rev-vdW-DF2 run on Al(CH3)2* + RuF5* → Al(CH3)2F* + RuF4* on RuAl(110) (Al/Ru termination) finished: Ru-F bond length in the transition state (breaking bond) = 2.18 Å, Al-F bond length in the transition state (forming bond) = 3.40 Å, imaginary frequency of the transition state (magnitude, rigid slab) = 105 cm^-1, Bader charge on the adsorbate in the transition state (net) = -1.36 e, E_ZPE(TS) − E_ZPE(IS) = 0.01 eV